First-principles data

crystal, case, functional, remark, "trap energy E_T − E_V for the -2/-3 transition, with respect to the In0.5Al0.5As valence band [eV]", distance below the In0.5Al0.5As CBM of the Fermi level at which charge states -2 and -3 have equal formation energy [eV]
"vacant As site close to the coherent, pseudomorphic In0.5Al0.5As/In0.5Ga0.5As(001) interface", "0.7 Å into the In0.5Ga0.5As from interface 1, at a site bonded to 1 Al + 1 Ga + 2 In", HSE06, one site in one model; one charge is only metastable; the defect moves or rebonds away from this site; not converged with the cell's size; this method missed its lab check, 1.3, 0.04